Compound, Symmetry, System, Theory, Result
Mo3Nb2, R-3m, "(0001) slab, 9.2 Å thick film", rMS-RPBEl, vacuum work function 3.73 eV
AlCa4Zn, P4/mmm, "(1 1 0) slab, 13.0 Å thick film", MACE-MPA-0 (machine-learned potential), E_surf 0.56 J m-2